We ran HSE06-D3(BJ)//r2SCAN+rVV10 on the etch step (*N)2ZrF2 + HF(g) → (*N)ZrF3 + *NH (HF breaking the Zr-N back bond; once the site has reacted with 1 HF; Zr in place of the reacting Si atom; the site also has a dative bond to *NH; the site also has a dative bond to *NH2) on β-Si3N4(0001) slab capped with 6.0 NH2/nm² and 6.0 NH/nm² (supercell cross-section 1.50 nm²) and found that its theoretical gap of the thin slab with its surface states (before the step) is 4.49 eV, its highest occupied level of the slab (before the step, relative to vacuum) is -5.35 eV, its lowest unoccupied level of the slab (before the step, relative to vacuum) is -0.86 eV and its theoretical gap of the thin slab with its surface states (with the products adsorbed) is 4.68 eV.